Calculated properties

Compound, Case, Theory, Remark, Result
Cl-passivated Si(001)-2×1, "reaction GeCl2(g) + Cl* → GeCl3* (insertion in a surface bond) at a surface Ge atom next to Si, simulation cell of area 2.36 nm²", r2SCAN+rVV10, "its k-points omit Γ, so the gap may be too wide", position of the slab's highest filled level on the vacuum scale prior to the reaction step -6.40 eV; lowest unoccupied orbital energy of the unreacted slab on the vacuum scale -4.56 eV
"α-quartz SiO2(0001), 9.7 geminal silanols/nm², after 9.7 OH/nm² were exchanged for Cl", cell area 1.44 nm², HSE06//r2SCAN+rVV10, "a rebuilt layer, which a real surface needn't reach", "slab VBM vs. vacuum -8.71 eV; lowest unoccupied state of the slab, referenced to the vacuum level -1.95 eV"
"aminated monoclinic HfO2(001), with 3.8 bridging NH2 and 3.8 bridging OH per nm², after replacing 2.8 NH2 per nm² by Br", cell area 1.05 nm², HSE06//r2SCAN+rVV10, the starting surface has a lower form, "slab VBM vs. vacuum -7.53 eV; lowest unoccupied state of the slab, referenced to the vacuum level -2.57 eV"
amorphous Al2O3 surface with an OH density of 7.2 nm⁻², "inhibitor layer of ethanol (bound by EtOH + OH* → C2H5O* + H2O), A = 1.11 nm², θ = 0.9 molecules nm⁻²", r2SCAN+rVV10, one patch of a glass that a learned potential made; the slab has a lower form, HOMO level of the slab relative to vacuum -6.64 eV; vacuum-referenced conduction band minimum (CBM) of the slab -2.03 eV